Ag2ZnGeTe4 (#82); HSE06+D3; theoretical energy band gap 1.05 eV
Bi2NiO6 (P42/mnm); HSE06; theoretical energy band gap 0.78 eV